With r2SCAN+rVV10, we obtain for a cluster of 2 Ta atoms on the bare monoclinic HfO2(-111) surface (remark: this method missed its lab check; reactions weren't searched for, so a lower one may exist) an energy of the configuration with broken surface bonds relative to the lowest-energy intact one of -0.41 eV.

Calculations on CH3CH2C* → CH3CHC* + H* on Co(0001) with harmonic transition-state theory on rev-vdW-DF2 (remark: this method missed its lab check on barriers) yield a base-10 logarithm of the forward reaction rate constant in s⁻¹ at 200 °C of 7.7, a base-10 logarithm of the forward reaction rate constant in s⁻¹ at 300 °C of 8.6, a base-10 logarithm of the forward reaction rate constant in s⁻¹ at 400 °C of 9.2 and a lg(k_rev/s⁻¹) at 300 °C, site-normalised, unit coverages of 8.4.

Calculations on gaseous Pd(O2CH)2 (name: bis(formato)palladium) with ωB97M-V without VV10//ωB97X-D3(BJ) (remark: not checked against measurements) yield an average static electronic dipole polarizability of 9.82 Å³.

With ωB97X-D3(BJ), we obtain for gaseous GaCl2(OCH2CF3) (name: dichloro(2,2,2-trifluoroethoxo)gallium) a ZPE of 1.379 eV.

With optB88-vdW//rev-vdW-DF2, we obtain for N2H4* → NH2NH* + H* on Mo(110) precovered with 7.1 NH/nm² (1.12 nm² cell) (remark: the same calculation in rev-vdW-DF2 missed its lab check on clean surfaces' barriers; the layer has a lower arrangement that the search missed; the layer rearranges into a higher form than its reference, and a lower one may exist; the search may have missed a lower arrangement of the layer) an ETS − EIS, with the adsorbed reactant as initial state of 0.67 eV and a coverage-induced shift of the transition-state energy from its clean-surface value, both relative to the gas phase of 0.71 eV.

Calculations on the Ru/o-Hf0.5Zr0.5O2/Ru stack in short circuit ((111)-oriented Pca2_1 film, (0001)-oriented metal) (6 cation planes thick, ordered alloy, hcp Ru strained to fit the film, abrupt single-domain model, polarization counted from cubic fluorite, with 1/2 O removed and 1/2 N added for each outermost cation at its top interface, polarized away from the top interface) with r2SCAN+rVV10 (remark: not checked against measurements) yield a shift in the top-electrode electron injection barrier, referenced to the stoichiometric interface of -0.15 eV.

Calculations on the gas-phase reaction Al(tBu)3 → AlH(tBu)2 + Me2C=CH2 with ωB97M(2)//PBE0-D3(BJ) (remark: not checked against measurements) yield a ΔH(298 K) of reaction of 81.4 kJ mol⁻¹.

Calculations on the product complex for the gas-phase ligand-exchange reaction Si(OCH3)4 + AlH3 → SiH(OCH3)3 + AlH2(CH3O) (singlet) with ωB97X-D3(BJ) yield a distance between the Al and O atoms that become bonded in the reaction of 1.80 angstrom and a Mayer bond index of the Al-O bond that the reaction creates of 0.71.

With ωB97X-D3(BJ), we obtain for the product complex of the gas-phase ligand exchange RhCl(CO)2 + SiH2I2 → RhI(CO)2 + SiH2ClI (singlet) a distance between the Si and Cl atoms that become bonded in the reaction of 2.07 angstrom and a Mayer bond index of the Si-Cl bond that the reaction creates of 1.09.

Calculations on the gas-phase reaction Cr(triaz)3 → Cr(triaz)2 + triaz (triaz: 1,3-diisopropyltriazenido) with a collision-limit estimate on ωB97M-V//PBE0-D3(BJ) (remark: not checked against measurements) yield a log10 of the upper-bound first-order rate constant (s⁻¹) in the high-pressure limit at 200 °C of -8.8, a log10 of the upper-bound first-order rate constant (s⁻¹) in the high-pressure limit at 300 °C of -3.3 and a log10 of the upper-bound first-order rate constant (s⁻¹) in the high-pressure limit at 400 °C of 0.5.

With LAK on r2SCAN geometries, we obtain for an O atom (bonded to 2 In and 2 Zn; 3.24 Å from the defect) at an O vacancy holding one H (charge +1; as H on metal; the missing O was bonded to 1 In, 2 Ga and 1 Zn; nearest metals Ga at 1.8 Å, Zn at 2.0 Å, Ga at 2.3 Å, In at 2.6 Å and In at 3.3 Å) in amorphous In-Ga-Zn oxide (In:Ga:Zn = 2:1:3) (remark: such values missed their lab check; a learned potential made the glass) a ¹⁷O quadrupole coupling C_Q (eQV_zz/h) of -1.81 MHz.

Calculations on acid hydrolysis of the Si–N bond in the silicon nitride cluster model Si(NH2)2F-NHSiH3 by H3O⁺ in aqueous solution (2 further explicit waters, etchant at 1 mol/L, associative path) with DLPNO-CCSD(T)/CBS//B3LYP-D4 plus ωB97M-V/SMD solvation (remark: this method missed its lab check) yield a G(INT3, adduct) − G(separated reactants) at 25 °C of -60.9 kJ mol⁻¹, a ΔG(isolated reactants → TS4 with 2 H transfers) at 25 °C of -31.5 kJ mol⁻¹, a free energy ΔG of the fourth reaction intermediate referenced to infinitely separated reactants (adduct, 25 °C) of -107.4 kJ mol⁻¹, a free-energy difference at 25 °C (fifth transition state, with Si–N cleavage, minus separated reactants) of -90.2 kJ mol⁻¹ and a ΔG of the product complex vs. separated reactants (25 °C) of -123.5 kJ mol⁻¹.

Calculations on the reaction [C2H3O2]* + Ru(acac)3 → acac* + [C2H3O2]Ru(acac)2 (Ru(acac)3 = tris(acetylacetonato)ruthenium) at a full inhibitor layer of acetic acid (bound by AcOH + OH* → C2H3O2* + H2O; 0.7 per nm²) on SiOCH model surface of methylated a-SiO2 (2.8 Si-CH3/nm², 1.4 OH/nm²) (1.45 nm² cell, gas at 10 Pa) with transition-state theory on optB88-vdW//r2SCAN+rVV10 (remark: not checked against measurements; a higher saddle may lie on the way; an unconfirmed saddle; crowded by its periodic images; one patch of a glass that a learned potential made; the slab may have a lower form; with estimated vibrations) yield a log10 of the rate constant from the adsorbed state in s⁻¹ at 250 °C of -14.0.

With LDA on r2SCAN+rVV10 geometries, we obtain for a t-HfO2 (101) slab in vacuum (P42/nmc, 6 cation layers) (indexed on a 3.6 × 3.6 × 5.2 Å cell, bare, doped with 1 La for Hf and 1 interstitial H per 45 Å² cell, dopants in the second cation layer) (remark: the same calculation in r2SCAN+rVV10 missed its lab check; the doped film is only metastable; the doped film is only metastable with the dopants in the middle) an E_seg vs. slab center (negative favors segregation) of -0.844 eV per La.

With LC-ωPBE, we obtain for an N dangling bond (backed by two Si) near the interface of Si3N4 on the polar faces of Al0.25Ga0.75N (3.3 Å into the amorphous Si3N4 from interface 2, the N face, (000-1), of Al0.25Ga0.75N against Si3N4, total charge 0, reaction: N• + H2 → N-H + H) (remark: one path at one site in one model; the released atom ends up bonded, not free; an end point may not be fully relaxed; the path dips below its end; the reactants have a lower arrangement; not checked against measurements) a reaction energy, ΔE of -1.76 eV.

Calculations on the aqueous reaction HF + Si(OH)2(NHSiH3)(OP(O)(OH)2) → SiH3(NH2) + SiF(OH)2(OP(O)(OH)2) (undissociated molecules at 1 mol/L in pure water, no explicit solvent) with ωB97M-V/C-PCM//B3LYP-D4 (remark: checked against only a few measurements) yield a G(products) − G(reactants) at 25 °C of -62.5 kJ mol⁻¹.

Calculations on the gas-phase dissociative ionization e⁻ + NbEtCl4 → NbCl4 + C2H5⁺ + 2 e⁻ with B2GP-PLYP-D3(BJ)//ωB97X-D3(BJ) (remark: not checked against measurements) yield a thermochemical threshold at 0 K of 9.76 eV.

Calculations on the reaction Si-O + H2 → Si-H + H-O of one molecule with one Si-O bond in organosilicate glass (SiCOH) with 25% of its bridges as Si-CH2-Si (Si32C16O48H32 model) (lowest found in a search over such bonds) with r2SCAN+rVV10 (remark: this method missed its lab check on reaction energies; the glass is a bond-switching model) yield a ΔE_rxn (vs. free molecule + empty glass, negative = favourable) of 0.81 eV.

With B3LYP-D4/C-PCM with no outer waters, we obtain for [CrO(O2)2(OH)]− in water (roughly pentagonal pyramidal, singlet, ligand bound by 4 O; ligand, in any protonation state: peroxide) a largest harmonic vibrational wave number ν̃ of 3766 1/cm.

With PBEsol (partly with r2SCAN force constants) + T-matrix and Boltzmann transport, we obtain for Mg_{C} in carbon in Fd-3m (charge -2, no free-carrier scattering, 1e20 defects/cm³) (remark: the same calculation in r2SCAN missed its lab check on dopants that give free carriers; from a small supercell, whose images affect the defect strongly) a reduction in lattice thermal conductivity at room temperature of 71 % and an extra thermal resistivity at room temperature of 1.1 m K/kW.

Calculations on an O atom (bonded to 1 In and 2 Ga; 2.97 Å from the defect) at an O vacancy (charge 0; the missing O was bonded to 1 In and 1 Ga; nearest metals In at 1.6 Å, Ga at 1.6 Å, In at 3.2 Å, Zn at 3.6 Å and Ga at 3.8 Å) in low-density a-InGaZnO4 (ρ = 4.75 g/cm³) with DFT-r2SCAN (remark: not checked against measurements; a learned potential made the glass; with the core hole its sign may differ) yield an initial-state O 1s core-level binding energy shift relative to the O average in the defect-free film of 0.36 eV and a defect-induced initial-state shift in the O 1s binding energy of the same atom of 0.05 eV.

Calculations on zinc-blende CdTe in F-43m with DFT-r2SCAN yield a phonon cutoff frequency of 4.84 THz, a speed of sound of the slow TA branch averaged over all directions of 1.53 km s⁻¹, an angle-averaged fast transverse acoustic (FTA) wave speed of 1.85 km s⁻¹ and a longitudinal speed of sound vL averaged over all directions of 3.28 km s⁻¹.

With DFT-r2SCAN, we obtain for Ti substituting for Si at the coincidence interface of C54 TiSi2(001) with Ti-terminated TiN(111) (one antisite atom per 1.38 nm², matched at 7:19 surface cells, rotated by 4.2°, TiN strained by -3.1% and -3.6%, with a the shortest axis and c the longest) (remark: not checked against measurements; an idealized interface, with no sites tried inside the TiN; a lower, rearranged form isn't counted; may not be fully relaxed; the host has moments that may be an artifact; the interface was relaxed in a higher electronic state) an E_seg,min (from a substitutional site in bulk TiSi2, negative if bound) of -0.76 eV.

Calculations on CH3N(C)CH2C(CH2)O* → CH3N(C)CH2C(CH)O* + H* on Ni(111) with RPBE//rev-vdW-DF2 yield an ETS − EIS, with the adsorbed reactant as initial state of 0.71 eV.